Simulation summary

O2 adsorbate on the Ir(111) slab with a pre-existing adlayer of 1.2 Cp rings/nm², 1.61 nm² cell by rev-vdW-DF2 => shortest adsorbate-to-substrate O–Ir bond distance 1.97 Å, r(O–O) within the adsorbate 1.42 Å